Computed values

r²SCAN + a Boltzmann size-effect model gives delafossite platinum cobalt oxide ((10-11) top surface, current in that plane and perpendicular to [-12-10], single crystal with fully diffuse surfaces) (remark: not checked against measurements; its bulk resistivity comes from a calculation that missed its lab check) an electrical resistivity as a 5 nm thin film at 295 K of 33800 μΩ-cm, an electrical resistivity as a 10 nm thin film at 295 K of 22100 μΩ-cm and an electrical resistivity as a 20 nm thin film at 295 K of 15300 μΩ-cm.

r²SCAN + a Boltzmann size-effect model predicts that Ni2AuSn4 (R-3m) ((11-20) top surface, current in that plane and perpendicular to [1-100], single crystal with fully diffuse surfaces) (remark: not checked against measurements; its bulk resistivity comes from a calculation that missed its lab check) has an electrical resistivity as a 5 nm thin film at 295 K of 49.7 μΩ-cm, an electrical resistivity as a 10 nm thin film at 295 K of 35.3 μΩ-cm and an electrical resistivity as a 20 nm thin film at 295 K of 26.9 μΩ-cm.